interstitial O at the asymmetric 61.9° grain boundary (1 -5 5)/(-7 -1 1) (Σ17) in bcc Mo, site ranked 45 of 60 from the most stable by a learned potential, 0.71 solute atoms per nm² / RPBE (remark: not checked against measurements) / segregation energy from its most stable site in bulk Mo (negative if bound): -0.42 eV